Computed values

We ran LDA on magnesium- and zirconium-codoped wurtzite AlN, with 16.7% and 16.7% of cation sites occupied, respectively ((0001) layer biaxially strained by -2%, one quasi-random Al₃₂Mg₈Zr₈N₄₈ structure, one polar domain) (remark: the same calculation in r2SCAN+rVV10 missed its lab check) and found that its effective thin-film piezoelectric coefficient d33,f (substrate-clamped, along the surface normal) is 7.35 pm/V.
When polar orthorhombic (Pca21) HfO₂ with Ti on 6.25% of the cation sites ((111) thin film under -2% epitaxial strain, equal biaxial, one Hf₃₀Ti₂O₆₄ SQS supercell, single-domain, Cartesian 1 along the longest lattice vector of the polar cell, 3 along +P with fluorite as the zero of polarization) is calculated with LDA (remark: not checked against measurements), the effective thin-film piezoelectric coefficient d33,f (substrate-clamped, along the surface normal) is -1.68 pm/V.
We ran LDA on w-Al₀.₇₅Sc₀.₂₅N:Ga with Ga at 8.33% of cation sites ((0001) layer biaxially strained by +3%, one quasi-random Al₃₂Sc₁₂Ga₄N₄₈ structure, one polar domain) (remark: the same calculation in r2SCAN+rVV10 missed its lab check) and found that its effective thin-film piezoelectric coefficient d33,f (substrate-clamped, along the surface normal) is 21.03 pm/V.
When Hf₀.₅Zr₀.₅O₂ in the polar orthorhombic Pca2_1 phase ((011) thin film under +1% epitaxial strain, equal biaxial, one Hf₁₆Zr₁₆O₆₄ SQS supercell, single-domain, Cartesian 1 along the longest lattice vector of the polar cell, 3 along +P with fluorite as the zero of polarization) is calculated with LDA (remark: not checked against measurements), the effective thin-film piezoelectric coefficient d33,f (substrate-clamped, along the surface normal) is -2.20 pm/V.
When magnesium- and silicon-codoped wurtzite AlN, with 16.7% and 16.7% of cation sites occupied, respectively ((0001) layer biaxially strained by -1%, one quasi-random Al₃₂Mg₈Si₈N₄₈ structure, one polar domain) is calculated with r2SCAN (remark: the same calculation in r2SCAN+rVV10 missed its lab check), the effective thin-film piezoelectric coefficient d33,f (substrate-clamped, along the surface normal) is 3.25 pm/V.
We ran r2SCAN on polar orthorhombic (Pca21) ZrO2 with Ba on 3.12% of the cation sites and compensating vacancies on 1.56% of the O sites ((001) film at -3% biaxial strain, one quasi-random Zr31BaO63 cell, single domain, axis 1 the long one and 3 along the polarization as counted from fluorite) (remark: not checked against measurements; functionals disagree widely) and found that its effective thin-film piezoelectric coefficient d33,f (substrate-clamped, along the surface normal) is -1.12 pm/V.
We ran LDA on Al:HfO₂ (polar Pca2_1, 12.5% cation substitution, adjacent cation planes ⊥ a filled in sequence, compensating vacancies on 3.12% of O sites) (σ = 0, Hf₂₈Al₄O₆₂ simulation cell, monodomain, direction 1 = longest axis, direction 3 = +P defined from the fluorite structure) (remark: not checked against measurements) and found that its effective thin-film piezoelectric constant d33,f, clamped in plane, along c is -11.89 pm/V.
When polar orthorhombic (Pca21) HfO2 with Ce on 12.5% of the cation sites ((111) film at +2% biaxial strain, one quasi-random Hf28Ce4O64 cell, single domain, axis 1 the long one and 3 along the polarization as counted from fluorite) is calculated with PBEsol (remark: not checked against measurements), the effective thin-film piezoelectric coefficient d33,f (substrate-clamped, along the surface normal) is -1.02 pm/V.